Computed values

[r²SCAN] BiTiO3 (space group Pm-3m, #221), at 8 GPa: cell length a = 3.893 Å, D_calc = 8.579 g/cm^3, mean NN distance = 2.108 Å, shortest center-to-vertex distance in the Bi coordination polyhedron = 2.753 Å, largest Bi–ligand distance in the first coordination shell = 2.753 Å, relative volume variation = -3.728 %
[GGA-PBEsol] NiCu9Al2 (space group P-3m1, #164), at 2.5 GPa: cell length a = 4.027 Å, lattice parameter c = 9.849 Å, D_calc = 8.218 g/cm^3, mean NN distance = 2.438 Å, ⟨d_NN⟩ (Ni site, 8-fold coordination) = 2.448 Å